Simulation summary

Y6NiGe2 (P-62m), +1% biaxial strain in the (10-10) plane
functional: r²SCAN
volume: 25.3 Å^3/atom